Computed values

r2SCAN on HSE06 geometries gives interstitial W in monoclinic HfO2 [P21/c] (charge +3, spin 1/2, about C1 symmetry, nucleus: O with 1 W at 2.03 Å and 3 Hf at 2.14 to 2.22 Å, 2.03 Å from the atom with the most spin) a ¹⁷O NQCC of -2.56 MHz and an atomic spin population (Voronoi partitioning) of 0.036 electrons.

PBEsol on HSE06 geometries gives a Ge substitutional on Si (Ge_Si) in low quartz (SiO2) (charge -1, spin 1/2, about C1 symmetry, nucleus: O with 1 Si at 1.59 Å and 1 Ge at 1.88 Å, 1.88 Å from the atom with the most spin, mean of 2 alike) (remark: a lower, rearranged state exists; the sign means little, as η is near 1) a ¹⁷O NQCC of -3.79 MHz.